[MS-PBEl] HfVInC in P-3m1: density of states within about 0.2 eV of the Fermi level = 0.538 states/eV per atom
[DFT-LDA] CaCu2Sn2 in C2/m, -1.5% uniaxial strain along [001], other dimensions held: density of states within about 0.2 eV of the Fermi level = 0.368 states/eV per atom
[rVV10] HfPtSSe3 in P3m1, at 3 GPa: density of states within about 0.2 eV of the Fermi level = 0.144 states/eV per atom
[HSEsol] Zr4TiZn in P4/mmm: density of states within about 0.2 eV of the Fermi level = 1.004 states/eV per atom
[r2SCAN+D3(BJ)] AsP in P-3m1, at 4 GPa: density of states within about 0.2 eV of the Fermi level = 0.148 states/eV per atom, mean Fermi velocity = 8.167 10⁵ m/s
[MS2] Ni2In2Ge in P-3m1: density of states within about 0.2 eV of the Fermi level = 0.350 states/eV per atom
[r2SCAN meta-GGA] Sr2IrCd in Cm, +0.75% biaxial strain in the (001) plane: density of states within about 0.2 eV of the Fermi level = 0.691 states/eV per atom, mean Fermi velocity = 4.206 10⁵ m/s, energy relative to the unstrained cell = 1.312 meV/atom, mean in-plane stress, positive in tension = 0.784 GPa
[HSE12] TiPdZn2 in F-43m: density of states within about 0.2 eV of the Fermi level = 0.316 states/eV per atom, mean Fermi velocity = 4.645 10⁵ m/s
[DFT (PBEsol)] ZrTa3Al2 in Fmm2: density of states within about 0.2 eV of the Fermi level = 0.485 states/eV per atom, shear modulus (Hill average) = 94.50 GPa, Young's modulus (Hill average) = 237.9 GPa, Drude plasma energy (mean over directions) = 2.930 eV, resistivity times mean free path, ρλ (mean over directions) = 20.39 10⁻¹⁶ Ω m², Poisson's ratio (Hill average) = 0.259
[DFT (PBEsol)] AgSiAs in R3m, on the lattice of AgSiP: density of states within about 0.2 eV of the Fermi level = 0.058 states/eV per atom
[r2SCAN+D3(BJ)] TiSn2Se6 in C2/m, -3.6% uniaxial strain along [010], other dimensions held: density of states within about 0.2 eV of the Fermi level = 0.168 states/eV per atom, energy relative to the unstrained cell = 12.63 meV/atom, uniaxial stress, positive in tension = -4.331 GPa
[HSE06 hybrid DFT] VWB2 in Amm2, at 10 GPa: density of states within about 0.2 eV of the Fermi level = 0.325 states/eV per atom, mean Fermi velocity = 6.271 10⁵ m/s